DFT results

Q: What does HSEsol give for BaHgSe₂ (Pmc2₁)?
A: The formation energy is -1.35 eV per atom.